Calculated properties

Compound  System  Theory  Remark  Result
antipolar orthorhombic (Pbca) Hf0.5Zr0.5O2 with Zn on 3.12% of the cation sites and compensating vacancies on 1.56% of the O sites  clamped to the polar phase's (111) plane at +2% biaxial strain, in its own lowest orientation, one quasi-random Zr16Hf15ZnO63 cell  LDA  not checked against measurements  calculated band gap (counting any defect levels) 3.5 eV
polar orthorhombic (Pca2_1) HfO2, Ca on 3.12% of cation sites, compensating O vacancies on 1.56% of O sites, uncompensated O vacancies on 1.56% of O sites  fully relaxed, single Hf31CaO62 SQS  LDA  not checked against measurements  calculated band gap (counting any defect levels) 1.5 eV
tetragonal (P42/nmc) Hf0.75Zr0.25O2 with Ga on 12.5% of the cation sites and compensating vacancies on 3.12% of the O sites  stress-free, one quasi-random Hf21Zr7Ga4O62 cell  r²SCAN  not checked against measurements; the tetragonal cell is distorted, and is tetragonal only on average  calculated band gap (counting any defect levels) 4.4 eV
antipolar orthorhombic (Pbca) Hf0.5Zr0.5O2 with Y on 3.12% of the cation sites and F on 1.56% of the anion sites  stress-free, one quasi-random Zr16Hf15YO63F cell  HSE06 on r²SCAN+rVV10 geometries  not checked against measurements  calculated band gap (counting any defect levels) 5.7 eV
AcBbA BcCaB-stacked bilayer Ga2Te3 (α-In2Se3 structure) with the tetrahedral sides facing each other  stacking sequence read from the bottom up, capital letters denote anions  HSE06 on r²SCAN+rVV10 geometries  not checked against measurements; a layer's own planes slip at some shifts, so it may keep its form only by symmetry  calculated band gap 0.7 eV
bilayer of BiTeI (Te-Bi-I from the bottom) in AbC BaC stacking  stacking sequence read from the bottom up, capital letters denote anions  LDA  not checked against measurements  calculated band gap 1.2 eV
4-layer stack of MoSi2N4 in AbBcBbA CaAbAaC AbBcBbA BcCaCcB stacking  stacking sequence read from the bottom up, capital letters denote anions  HSE06 on r²SCAN+rVV10 geometries  not checked against measurements  calculated band gap 2.1 eV
monoclinic (P21/c) Hf0.25Zr0.75O2 with Y on 6.25% of the cation sites and compensating vacancies on 1.56% of the O sites  stress-free, one quasi-random Zr23Hf7Y2O63 cell  HSE06  not checked against measurements  calculated band gap (counting any defect levels) 5.3 eV
ZrO2, antipolar o-phase (Pbca), Mg on 3.12% of cation sites, 1.56% of O sites vacant for charge compensation and another 3.12% of O sites vacant without compensation  fully relaxed, single Zr31MgO61 SQS  HSE06 on r²SCAN+rVV10 geometries  not checked against measurements  calculated band gap (counting any defect levels) 2.2 eV
perovskite KTaO3:Nb (1 Nb_Ta per 8 f.u.)  R3m, stress-free  DD-PBE0 on r²SCAN+rVV10 geometries  not checked against measurements  calculated band gap 3.6 eV
Li-doped m-Hf0.5Zr0.5O2 (P21/c), 6.25 cat% Li, with 4.69% compensating O vacancies  fully relaxed, single Hf15Zr15Li2O61 SQS  HSE06 on r²SCAN+rVV10 geometries  not checked against measurements  calculated band gap (counting any defect levels) 5.3 eV
N,F-codoped polar orthorhombic ZrO2 (Pca2_1) with N on 1.56% and F on 1.56% of the anion sites  supercell of Zr32O62NF, σ_ij = 0 for all components  HSE06 on r²SCAN+rVV10 geometries  not checked against measurements  calculated band gap (counting any defect levels) 5.2 eV